Simulation summary

We ran PBEsol on the As1 Gd1 O1 Zn1(100) surface (space group P4/nmm) (film thickness 3.9 Å) and found that its EA is 3.66 eV. When the Br2 Cl2 Cu1 Rb2(001) surface (space group Cmce) (film thickness 7.1 Å) is calculated with LDA, the EA is 5.63 eV. When the As2 Ga2 In3 Sb3(100) surface (space group I4̄m2) (film thickness 6.6 Å) is calculated with HISS, the EA is 4.50 eV. When the Al1 As3 Ga2(010) surface (space group Cc) (film thickness 3.5 Å) is calculated with HLE16, the EA is 4.23 eV. We ran PBEsol on the (100) surface of BaNb2O6 (space group Pbam) (6.1 Å film) and found that its EA is 3.43 eV. We ran HSE06+D3 on an ultrathin sheet of S1 Te1 W1 (space group R3m) (4 layers thick) (remark: doubtful) and found that its EA is 2.99 eV. When the (11-20) surface of HgIn4As4Se (space group R3m) (8.6 Å film) is calculated with HSE06, the EA is 3.98 eV. We ran TASK on an ultrathin sheet of Re1 S1 Te1 (space group P1̄) (3 layers thick) and found that its EA is 3.86 eV. When the F6 Fr2 In1 Na1(110) surface (space group Fm3̄m) (film thickness 6.4 Å) is calculated with HISS, the EA is 1.77 eV. When the (100) surface of ThAsS (space group P4/nmm) (7.9 Å film) is calculated with r2SCAN, the EA is 3.94 eV. When an ultrathin sheet of Se2 Te1 (space group C2/m) (3 layers thick) is calculated with HSE06+D3, the EA is 3.87 eV. When a slab model of the (112̄0) surface of In1 S2 Sc1 (~7 Å thick, indexed on the ordered crystal's axes) is calculated with HSEsol, the EA is 3.89 eV. We ran r2SCAN on a sheet of Bi2Te3 and found that its EA is 4.15 eV. We ran TASK on the Au1 La1 Sn1(110) surface (space group F4̄3m) (film thickness 4.9 Å) and found that its EA is 2.34 eV. We ran HISS+SOC on the (010) surface of Ag2CdSiS3Se (space group Cm) (15.7 Å film) and found that its EA is 4.17 eV. When the Cl5 Fr2 Mo1 O1(100) surface (space group I4mm) (film thickness 10.9 Å) is calculated with PBEsol, the EA is 4.75 eV.